DFT results

monoclinic Rb<sub>3</sub>Tb<sub>2</sub>TmTe<sub>6</sub> in C2/m; DFT-HSE06 (remark: 4f levels left out); calculated least direct gap: 2.62 eV
Fe25Si9 in P-3; DFT-r2SCAN; mean Bader charge (Fe): 0.07 e; mean Bader charge (Si): -0.20 e